First-principles data

formula, space group, case, theory, result
60 nm P-doped Ge (6×10¹⁹ cm⁻³) on Ga-doped Ge (1×10¹⁸ cm⁻³) after annealing for 10000 s at 630 °C, -, -, VASP (PBE), active dopant concentration at the surface 4.71 10¹⁹ cm⁻³
H3C-Si(O)(O)-Si-H dimer structure (ε = +0.5%), -, -, DFT-PBE, destabilization energy from strain and crowding 0.86 eV per dimer; ionisation potential 4.04 eV
HfTaSe4, C2/m, -, r2SCAN+rVV10, interlayer sliding barrier 2.63 meV/Å²
Ti2CH, P3m1, face: (0 0 1), DFT-r2SCAN, {0001} Wulff area fraction 25 %
tantalum arsenide (TaAs), "I4_1md, tetragonal", (112) slab, r2SCAN+rVV10, surface energy σ 2.3 J/m^2
WCoP (tungsten cobalt phosphide), "Pnma, orthorhombic", "(210) slab, NM calculation", DFT-r2SCAN, surface energy σ 2.0 J/m^2
Ba2ThN2, P-3m1, -, r2SCAN+rVV10, theoretical density 6.83 g/cm3; energy above the lowest-energy combination of other phases 58 meV per atom; atomization energy per atom 5.22 eV/atom; electronic density of states at the Fermi level N(EF) 0.60 per eV per atom
CaCuAs (calcium copper arsenide), "P-6m2, hexagonal", (0001) slab, DFT-r2SCAN, E_vac − EF 1.6 eV